Calculated properties

r²SCAN+rVV10 run on Cmc21 BaMgF4(010) covered by Fd-3m Gd2Ti2O7(110) finished: interfacial work of separation = 0.74 J m-2, shortest distance across the interface = 2.14 Å, dipole-induced potential shift at the interface = -0.68 eV
r²SCAN+rVV10 with HSE06 band edges run on F-43m ZnSe(110)/P63/mmc CaIn2P2(10-10) finished: valence band lineup (film measured from the substrate) = -1.90 eV, conduction band lineup (film measured from the substrate) = -0.70 eV
r²SCAN+rVV10 run on interface between Pt3Sn(111) and IrO2(100) (rutile type) (remark: this method failed its lab check) finished: interfacial work of separation = 2.25 J m-2, adhesion work (no more than twice the surface energy of the metal) = 2.25 J m-2, Young–Dupré contact angle = 71 °
r²SCAN+rVV10 with HSE06 band edges run on Cmc21 Rb2Se3(110)/Pnma SnSe(100) finished: valence band lineup (film measured from the substrate) = -0.50 eV, conduction band lineup (film measured from the substrate) = 0.06 eV